Formula  Method  Remark  Activation energy (E_a) relative to the adsorbed reactant state [eV]  Apparent activation energy relative to the gas-phase reactant [eV]
the reaction CO* → C* + O* on Rh(100)  r2SCAN+rVV10//rev-vdW-DF2  the same calculation in rev-vdW-DF2 missed its lab check  2.01  -0.32